First-principles data

Tl2ZnPu3O12 in C2/m | r2SCAN meta-GGA | calculated min. direct gap: 1.06 eV | calculated band gap in the presence of spin-orbit coupling: 0.70 eV
NaBaSbSe3 in P21/c, 121Sb Mössbauer spectrum | r2SCAN+rVV10 | isomeric shift of Sb referred to InSb: -3.14 mm/s | Mössbauer quadrupole coupling of antimony: 9.76 mm/s | EFG tensor eigenvalue V<sub>zz</sub> for Sb: -22.3 ×10²¹ V/m² | η<sub>Q</sub>(Sb): 0.21
Ca2YCu2 in P4/mbm | r2SCAN meta-GGA | unscreened Drude plasma energy: 2.84 eV | lowest principal unscreened plasma frequency: 2.41 eV | lowest plasmon energy ħω_pl: 10.66 eV | localized surface plasmon resonance quality factor −ε<sub>1</sub>/ε<sub>2</sub> at 633 nm: 0.54 | total solar absorptance of an opaque surface: 37 % | T<sub>vis</sub> of a 10 nm film: 36 %
MgCu<sub>4</sub>ZnIn<sub>2</sub> in P4/mmm, #123 | r2SCAN meta-GGA | color coordinate L*: 85 | CIE a*: -1 | CIE b*: -2 | C*<sub>ab</sub>: 2
Rb<sub>2</sub>CuMnBr<sub>6</sub> in I4/mmm, #139 | r2SCAN+U+rVV10 | site-projected magnetic moment of Cu: -0.40 Bohr magnetons | site-projected magnetic moment of Mn: 4.35 Bohr magnetons
Mn<sub>3</sub>Fe<sub>2</sub> in R-3m, #166 | r2SCAN meta-GGA | plasma energy ħω_p: 3.75 eV | v<sub>F</sub>,rms: 3.16 ×10⁵ m/s | ρ·λ: 12.3 ×10⁻¹⁶ Ω m² | lowest plasma frequency ω<sub>p</sub>: 2.09 eV | largest principal value of ω<sub>p</sub>: 4.34 eV | resistivity–mean free path product along the best axis: 9.22 ×10⁻¹⁶ Ω m²
ZrNb<sub>2</sub>Mn<sub>3</sub> in P4/mmm, #123 | r2SCAN meta-GGA | product of resistivity and electron mean free path along the least favourable axis: 32.0 ×10⁻¹⁶ Ω m² | current spin polarisation P: 3 %
C<sub>4</sub>H<sub>6</sub>CdN<sub>8</sub>S<sub>2</sub> in P2<sub>1</sub>/c, #14 | r2SCAN+rVV10 | Cd 4d PDOS per atom integrated over occupied states: 10 | cadmium 4d band centre (filled states only, valence band top at zero): -7.43 eV | C 2p PDOS per atom integrated over occupied states: 2.7 | carbon 2p band centre (filled states only, valence band top at zero): -6.06 eV | N 2p PDOS per atom integrated over occupied states: 3.1 | nitrogen 2p band centre (filled states only, valence band top at zero): -5.16 eV
Ca<sub>2</sub>Zn<sub>4</sub>InGe<sub>3</sub> in P-4m2, #115 | r2SCAN meta-GGA | interband part of Im ε(ω) at a photon energy of 3 eV: 23 | interband part of Im ε(ω) at a photon energy of 5 eV: 6.1
Cs<sub>2</sub>WBrF<sub>6</sub> in C2/m, #12 | r2SCAN+U shifted to the HSE06 gap | calculated absorption threshold measured from the band-gap energy: 0.16 eV | lowest photon energy with direct absorption coefficient α<sub>dir</sub> ≥ 10 μm⁻¹: 6.44 eV | absorption coefficient at 589 nm from direct transitions: 0.00 per μm | theoretical maximum power conversion efficiency of a 0.5 μm thick solar cell from direct absorption: 11.1 %
CsNaSb2 in Pnma | r2SCAN+rVV10 | N(E<sub>F</sub>) including spin-orbit coupling: 0.17 per eV per atom
K<sub>5</sub>CuO<sub>2</sub>(CO<sub>3</sub>) in Aem2, #39 | r2SCAN meta-GGA | energy above the convex hull: 18 meV/atom | energy of cohesion: 4.03 eV atom⁻¹ | volumetric mass density: 2.40 g cm⁻³
BaAgAuGeS<sub>4</sub> in C2, #5 | r2SCAN+rVV10 | calculated direct band gap deformation potential ∂E<sub>g</sub>,dir/∂ln V: 3.84 eV | bulk modulus: 38.2 GPa
CsLiBa<sub>2</sub>I<sub>6</sub> in R3, #146 | r2SCAN+rVV10 | Cs 5p PDOS per atom integrated over occupied states: 6.0 | cesium 5p band centre (filled states only, valence band top at zero): -7.01 eV | Ba 5p PDOS per atom integrated over occupied states: 6.0 | barium 5p band centre (filled states only, valence band top at zero): -11.98 eV | I 5p PDOS per atom integrated over occupied states: 5.7 | iodine 5p band centre (filled states only, valence band top at zero): -0.74 eV
KTl2VCl6 in R-3 | r2SCAN+U+rVV10 shifted to the HSE06 gap | lowest photon energy with direct absorption coefficient α<sub>dir</sub> ≥ 1 μm⁻¹: 3.61 eV | calculated absorption threshold measured from the band-gap energy: 0.84 eV | lowest photon energy with direct absorption coefficient α<sub>dir</sub> ≥ 10 μm⁻¹: 4.81 eV | absorption coefficient at 589 nm from direct transitions: 0.00 per μm | theoretical maximum power conversion efficiency of a 0.5 μm thick solar cell from direct absorption: 1.9 %
EuLuCuS3 in Cmcm | HSE06 hybrid DFT | calculated bandgap energy: 1.5 eV